formula & symmetry & case & functional & specific surface energy [J m⁻²] \\
\hline
(010)-oriented La3Mg3Ni2Au surface & Pnma, orthorhombic & spin polarisation off & r2SCAN & 0.94 \\
(10-10)-oriented MgNi2GaGe surface & P3m1, trigonal & spin polarisation off & r2SCAN & 1.29 \\
(211)-oriented ErPt surface & Pnma, orthorhombic & - & r2SCAN & 1.36 \\
Pd5GaP & P4/mmm & (001) surface & r2SCAN & 1.42 \\
CaLa2TiO6 & R-3 & (10-14) surface & r2SCAN & 0.91 \\
La3PbC & Pm-3m & (211) surface & r²SCAN+rVV10 & 1.07 \\
(10-12)-oriented PrNiSb surface & P63/mmc, hexagonal & spin polarisation off & r2SCAN & 0.95 \\
(0001)-oriented LaZrOs4 surface & P-3m1, trigonal & - & PBE & 1.35 \\
La3TiSb5 & P63/mcm & (11-20) surface & r²SCAN+rVV10 & 0.87 \\
(010)-oriented LaBSe3 surface & P21/c, monoclinic & - & r²SCAN+rVV10 & 0.50 \\
HoIrGa & Pnma & (100) surface & r2SCAN & 1.47 \\
(0001)-oriented BaCe2Rh6 surface & P-3m1, trigonal & - & PBE & 0.67 \\
(001)-oriented LaAgTiO4 surface & P4/nmm, tetragonal & - & r2SCAN & 0.52 \\
(110)-oriented anti-K2NiF4-type K4OBr2 surface & - & - & rev-vdW-DF2 & 0.26 \\
(114)-oriented Pt5Si2 surface & I4/mcm, tetragonal & - & r2SCAN & 1.66 \\
(001)-oriented CsPt2Au surface & C2/m, monoclinic & different surface termination & r2SCAN & 0.66 \\
Sr3Zr2O7 & I4/mmm & (100) surface & r2SCAN & 1.06 \\
(010)-oriented La2Au surface & Pnma, orthorhombic & - & PBE & 0.78 \\
(10-11)-oriented Zr2TlN MAX phase surface & - & - & r²SCAN+rVV10 & 1.74 \\
dhcp La & P63/mmc & (10-12) surface & PBE & 0.73 \\
(001)-oriented LaCoSn2 surface & Cmcm, orthorhombic & spin polarisation off & r²SCAN+rVV10 & 1.21 \\
(10-12)-oriented NiAs-type titanium monosulfide surface & - & - & PBE & 1.11 \\
Sc3PbC & Pm-3m & (310) surface & r2SCAN & 1.59 \\
(112)-oriented VPt surface & P4/mmm, tetragonal & - & PBE & 2.51 \\